Simulation summary

Crystal; Space group; System; Functional; Remark; Result; measured
rhombohedral Ga6InP7; No. 160; neutral Ga vacancy (V_Ga) (site 5 of 6), 42-atom cell, from the pure elements; MACE-MPA-0+D3(BJ) (machine-learned potential); -; formation energy E_f 3.10 eV; -
(11-20) rhombohedral CrInO2 surface; No. 166; 6.0 Å film; SevenNet-l3i5 (machine-learned potential); -; surface formation energy 1.11 J/m^2; -
AlB4N5; Imm2; neutral Al vacancy, 50-atom cell; r2SCAN; -; "net spin magnetization integrated over the cell 1 μB; largest on-site spin moment 0.280 μB"; -
(010) monoclinic Mg2Ba3As4 surface; No. 12; 6.8 Å film; PBEsol; -; VBM depth below vacuum 3.05 eV; -
tetragonal Rh2FeGe; No. 139; -; LDA; -; net magnetization 0.88 μB per atom; Rh2FeGe (L21 type, tetragonally distorted, I4/mmm): saturation moment per atom = 0.547 μB (77 K, in 3 kOe field, may be unsaturated)
hexagonal RuSrO3; No. 194; -; rMS-RPBEl; doubtful: it includes the strain energy of another functional's geometry; formation enthalpy -1.63 eV atom⁻¹; -
HfTi2Ru4Al; Pmmm; -; PBEsol; -; bulk modulus K 224 GPa; -
(10-10) trigonal Nb5Ta4 surface; No. 164; 4.0 Å film; PBEsol; -; density of electronic states g(E) within roughly 0.2 eV on either side of the Fermi level 1.682 states/eV per atom; -
Sc4C2SbTe; P-6m2; neutral Sb-on-Sc antisite (site 2 of 2), 32-atom cell; PBEsol; -; density of electronic states g(E) within roughly 0.4 eV on either side of the Fermi level 0.378 states/eV per atom; -
tetragonal PtRhScY; No. 99; neutral Y antisite on the Sc site (Y_Sc), 32-atom cell, from the pure elements; HSE06; doubtful: it includes the strain energy of another functional's geometry; formation energy E_f 0.31 eV; -
monoclinic CaSb2F12; No. 5; neutral interstitial O (O_i), 45-atom cell, from the pure elements; HSE06+D3(BJ); doubtful: it includes the strain energy of another functional's geometry; formation energy E_f 2.71 eV; -
monoclinic HfSeTe; No. 12; two-dimensional crystal, 3 layers; r2SCAN+D3(BJ); -; electron affinity χ 4.88 eV; -
hexagonal GaPdLa; No. 189; -; MS-B86bl; doubtful: it includes the strain energy of another functional's geometry; formation enthalpy -0.87 eV atom⁻¹; -
Nb2WS4Se2; Cm; sheet, 2 layers; LDA; doubtful; work function 6.16 eV; -
(010) orthorhombic GeSi3C3Sn surface; No. 38; 10.3 Å film; HSE06; -; calculated VBM–CBM gap 0.00 eV; -
TiIrRhAl; Imm2; -; PBEsol; -; "density of electronic states g(E) within roughly 0.4 eV on either side of the Fermi level 0.343 states/eV per atom; modulus of rigidity (Hill average) 115.2 GPa; E_VRH 296.9 GPa; Poisson's ratio (Voigt–Reuss–Hill average) 0.288; polycrystalline longitudinal sound velocity 5.933 km s⁻¹; S-wave velocity of the polycrystalline material 3.237 km s⁻¹"; -
orthorhombic Cu2AgPS4; No. 31; Mo substituting for P (Mo_P), 1 in 4; MACE-MPA-0 (machine-learned potential); -; energy of substitution -0.33 eV; -
(11-20) trigonal Al2LaBaGe2 surface; No. 164; 4.3 Å film; r2SCAN; -; work function 3.48 eV; -
(110) tetragonal AgRuTi4 surface; No. 123; 6.4 Å film; PET-OMAD-S (machine-learned potential); -; surface formation energy 2.01 J/m^2; -
orthorhombic TaLaN2O; No. 26; P substituting for N (P_N) (4-fold site), 1 in 16; evGW0@r2SCAN; -; "calculated widest band gap in the vicinity of the Fermi level 1.605 eV; calculated E_LUMO − E_HOMO 1.605 eV"; undoped TaLaN2O (perovskite): optical gap = 2.0 eV (powder, 298 K, diffuse reflectance onset)
rhombohedral InLi2RbCl6; No. 148; neutral native In interstitial (In_i), 30-atom cell; HISS; -; "calculated widest band gap in the vicinity of the Fermi level 2.084 eV; calculated E_LUMO − E_HOMO 1.472 eV; net spin magnetization integrated over the cell 1 μB; largest on-site spin moment 0.387 μB"; -
orthorhombic Pd2NiPt3Ca3Ge6; No. 22; -; MACE-MPA-0 (machine-learned potential); -; mean atomic volume 18.8 Å3/atom; -
(110) monoclinic FeLiSi2O6 surface; No. 15; 12.6 Å film; PBEsol; not the ground state; surface formation energy 0.58 J/m^2; -
monoclinic ordered Cd0.5Hg0.5S0.75Se0.25; No. 6; -; SevenNet-l3i5 (machine-learned potential); -; bulk modulus K 50 GPa; -